r2SCAN+rVV10 predicts that BaN2Sn (R-3m) has a shear modulus μ of 58 GPa and an E of 151 GPa. r2SCAN+rVV10 predicts that chalcopyrite GaAlAs2 (I-42d) has a shear modulus μ of 46 GPa and an E of 115 GPa. r2SCAN predicts that Rh6Sn5Bi (P31m) has a shear modulus μ of 71 GPa and an E of 182 GPa. r2SCAN+rVV10 gives In4S5 (R-3m) a shear modulus μ of 21 GPa and an E of 54 GPa. r2SCAN predicts that Al5AsGaInSb6 (P1) has a shear modulus μ of 33 GPa and an E of 82 GPa. r2SCAN gives boron monosulfide (P2/m) a shear modulus μ of 50 GPa and an E of 120 GPa. r2SCAN predicts that Ca4TlPb3 (P4/mmm) has a shear modulus μ of 16 GPa and an E of 41 GPa. r2SCAN gives CsTe3TlZr (P2_1/c) a shear modulus μ of 6 GPa and an E of 15 GPa. r2SCAN gives AlB4Sc (P6/mmm) a shear modulus μ of 140 GPa and an E of 340 GPa. r2SCAN+rVV10 gives Bi4SiTe7 (P-3m1) a shear modulus μ of 21 GPa and an E of 51 GPa. r2SCAN gives AlRu2Sc (Fm-3m) a shear modulus μ of 75 GPa and an E of 197 GPa. PBEsol gives Cs2H3Rb (P-3m1) a shear modulus μ of 11 GPa and an E of 26 GPa. r2SCAN gives B6MoScW (P3m1) a shear modulus μ of 238 GPa and an E of 553 GPa. r2SCAN+U+rVV10 predicts that BrCl8NaTi2 (C2/c) has a shear modulus μ of 9 GPa and an E of 22 GPa.